Simulation summary

In7P5As2 in R3m
functional: WC
remark: doubtful: it includes the strain energy of another functional's geometry
heat of formation: -0.19 eV/atom

monoclinic YLuTaNbO₈ in P2
functional: DFT (LDA)
remark: doubtful: it includes the strain energy of another functional's geometry
heat of formation: -3.59 eV/atom